Simulation summary

crystal  case  theory  remark  H incorporation energy per atom in the vacancy, referenced to H2 gas, charge 0 when empty and 0 when filled, Fermi level at the CBM (negative is favorable) [eV]  H incorporation energy per atom in the vacancy, referenced to H2 gas, charge +2 when empty and 0 when filled, Fermi level at the CBM (negative is favorable) [eV]
vacancy–hydrogen complex with two H in one V_O in low-density amorphous InGaZnO4 (5.53 g/cm³)  site average  DFT (r2SCAN)  a learned potential made the glass; not checked against measurements  0.12  0.28